Within SevenNet-l3i5 (machine-learned potential), rhombohedral Mg2YAsO6 (space group R3) is found to have an elastic constant C44 of 76.23 GPa, a Poisson's ratio (Hill average) of 0.288, a longitudinal speed of sound in a polycrystal of 7.432 km/s, a transverse speed of sound in a polycrystal of 4.057 km/s and an elastic Debye temperature of 600.2 K.
Within PET-OMat-S (machine-learned potential), tetragonal LaCu2Ga2 (space group P4/nmm) (on the lattice of LaIr2Ga2) is found to have an elastic constant C44 of 19.33 GPa, a Poisson's ratio (Hill average) of 0.363, a longitudinal speed of sound in a polycrystal of 3.758 km/s, a transverse speed of sound in a polycrystal of 1.740 km/s and an elastic Debye temperature of 217.5 K.
Within MACE-MPA-0 (machine-learned potential), hexagonal Ir2B3 (space group P63/mmc) (remark: doubtful: it relaxed to a cell whose proportions differ from the given one's by over 8%) is found to have an elastic constant C44 of 124.8 GPa, a Poisson's ratio (Hill average) of 0.373, a longitudinal speed of sound in a polycrystal of 5.380 km/s, a transverse speed of sound in a polycrystal of 2.419 km/s and an elastic Debye temperature of 379.2 K.
rhombohedral In6AlAs6Sb (space group R3m) was studied in SevenNet-l3i5 (machine-learned potential), where its elastic constant C44 equals 18.55 GPa, its Poisson's ratio (Hill average) equals 0.314, its Vickers hardness (empirical estimate) equals 3.113 GPa, its longitudinal speed of sound in a polycrystal equals 3.848 km/s, its transverse speed of sound in a polycrystal equals 2.002 km/s and its elastic Debye temperature equals 215.4 K.
rhombohedral GaCoF6 (space group R-3) was studied in PET-OMat-S (machine-learned potential), where its elastic constant C44 equals 50.71 GPa, its Poisson's ratio (Hill average) equals 0.117, its longitudinal speed of sound in a polycrystal equals 4.421 km/s, its transverse speed of sound in a polycrystal equals 2.911 km/s and its elastic Debye temperature equals 409.1 K.
Within MACE-MPA-0 (machine-learned potential), Zn3WN4 (space group I-42m) is found to have an elastic constant C44 of 81.32 GPa, a Poisson's ratio (Hill average) of 0.310, a longitudinal speed of sound in a polycrystal of 5.444 km/s, a transverse speed of sound in a polycrystal of 2.854 km/s and an elastic Debye temperature of 409.6 K.
rhombohedral Hf2ReMn3 (space group R-3m) was studied in MACE-MPA-0 (machine-learned potential), where its elastic constant C44 equals 46.94 GPa, its Poisson's ratio (Hill average) equals 0.372, its longitudinal speed of sound in a polycrystal equals 4.536 km/s, its transverse speed of sound in a polycrystal equals 2.050 km/s and its elastic Debye temperature equals 279.4 K.
Within PET-OMat-S (machine-learned potential), trigonal Lu3TiSn2N2 (space group P3m1) is found to have an elastic constant C44 of 72.44 GPa, a Poisson's ratio (Hill average) of 0.236, a longitudinal speed of sound in a polycrystal of 4.486 km/s, a transverse speed of sound in a polycrystal of 2.638 km/s and an elastic Debye temperature of 332.4 K.
tetragonal Zr2CoZn (space group P4/mmm) was studied in PET-OMat-S (machine-learned potential) (remark: not the ground state), where its elastic constant C44 equals 0.97 GPa and its Poisson's ratio (Hill average) equals 0.446.
Within r²SCAN, V4C2InSn (space group P-6m2) is found to have an elastic constant C44 of 106.8 GPa, a Poisson's ratio (Hill average) of 0.253, a longitudinal speed of sound in a polycrystal of 6.227 km/s, a transverse speed of sound in a polycrystal of 3.580 km/s and an elastic Debye temperature of 499.8 K.
tetragonal Nb3Pd2 (space group I4/mmm) was studied in PET-OMAD-S (machine-learned potential), where its elastic constant C44 equals 92.86 GPa, its Poisson's ratio (Hill average) equals 0.354, its longitudinal speed of sound in a polycrystal equals 5.253 km/s, its transverse speed of sound in a polycrystal equals 2.494 km/s and its elastic Debye temperature equals 330.7 K. Measurements on Nb0.6Pd0.4 (alloy, α-Mn type, I-43m) find a Debye temperature of 333 K.
Within PET-OMAD-S (machine-learned potential), tetragonal V3Mo4 (space group I4/mmm) is found to have an elastic constant C44 of 42.38 GPa, a Poisson's ratio (Hill average) of 0.371, a longitudinal speed of sound in a polycrystal of 5.836 km/s, a transverse speed of sound in a polycrystal of 2.642 km/s and an elastic Debye temperature of 366.2 K.